Relaxed structures from a DFT study of the aqueous cleavage of the Si-C bond of Si(OH)3-C6H5 (a cluster model of a low-k film, as made or after a plasma) by HF2⁻; 3 further explicit waters

They can include metastable forms and fragments. Learned potentials proposed many of the starting structures.

The reactants' complex (6 C, 2 F, 15 H, 6 O and 1 Si atoms, charge -1, singlet), relaxed in B3LYP-D4 in a continuum of water:
30
pbc="F F F"
O 0.618 0.967 1.08
Si -0.325 0.093 0.067
O -0.115 -1.529 0.286
O -0.027 0.471 -1.511
C -2.09 0.505 0.452
C -3.13 -0.183 -0.206
C -4.471 0.11 0.058
C -4.798 1.102 0.99
C -3.781 1.796 1.654
C -2.441 1.499 1.387
F 2.015 -0.92 -2.641
F 1.97 -2.598 -1.092
O 3.606 -2.026 1
O 3.661 1.094 -1.881
O 3.263 0.722 0.833
H 1.612 0.892 0.994
H 0.625 -1.983 -0.174
H 0.698 0.008 -1.986
H -2.893 -0.962 -0.937
H -5.262 -0.435 -0.462
H -5.846 1.334 1.198
H -4.033 2.571 2.383
H -1.657 2.048 1.914
H 2.021 -1.78 -1.888
H 3.184 -2.393 1.792
H 3.025 -2.3 0.255
H 3.123 0.345 -2.223
H 4.567 0.906 -2.17
H 3.46 0.891 -0.119
H 3.423 -0.245 0.946

The products' complex (6 C, 2 F, 15 H, 6 O and 1 Si atoms, charge -1, singlet), relaxed in B3LYP-D4 in a continuum of water:
30
pbc="F F F"
O 0.75 1.541 0.092
Si 1.498 0.477 1.052
O 1.46 -1.048 0.536
O 1.018 0.61 2.608
C -2.115 -0.632 0.511
C -1.833 -1.569 1.511
C -1.902 -1.197 2.859
C -2.253 0.115 3.205
C -2.535 1.053 2.202
C -2.466 0.678 0.856
F 3.046 0.939 1.172
F 0.811 -1.664 -1.79
O -0.118 0.744 -2.261
O 2.99 -0.991 -3.047
O 2.064 1.462 -3.848
H 0.401 1.262 -0.811
H 1.187 -1.303 -0.414
H 0.103 0.366 2.827
H -1.555 -2.591 1.24
H -1.681 -1.927 3.641
H -2.307 0.407 4.257
H -2.806 2.077 2.473
H -2.679 1.41 0.073
H -2.054 -0.921 -0.541
H 0.137 -0.211 -2.156
H 0.554 1.093 -2.891
H 2.18 -1.296 -2.55
H 3.685 -0.913 -2.376
H 2.479 0.591 -3.621
H 1.94 1.439 -4.809

An intermediate (6 C, 2 F, 15 H, 6 O and 1 Si atoms, charge -1, singlet), relaxed in B3LYP-D4 in a continuum of water:
30
pbc="F F F"
O -1.249 0.308 1.313
Si -0.083 0.117 0.125
O -0.223 0.895 -1.371
O -1.058 -1.287 -0.551
C 1.428 -0.959 0.404
C 2.677 -0.609 -0.145
C 3.807 -1.41 0.05
C 3.715 -2.575 0.819
C 2.487 -2.937 1.383
C 1.356 -2.141 1.167
F 0.718 1.535 0.776
F -3.348 -1.18 -1.12
O -3.276 3.187 -0.061
O -0.673 3.937 0.66
O -2.866 1.363 -2.059
H -1.944 -0.364 1.317
H 0.226 1.753 -1.4
H -0.596 -1.797 -1.232
H 2.773 0.304 -0.741
H 4.763 -1.123 -0.397
H 4.599 -3.199 0.979
H 2.408 -3.844 1.988
H 0.402 -2.449 1.604
H -2.291 -1.233 -0.861
H -3.181 2.505 -0.775
H -3.672 2.712 0.684
H -0.175 3.099 0.733
H -1.585 3.661 0.414
H -1.9 1.235 -1.912
H -3.238 0.496 -1.791
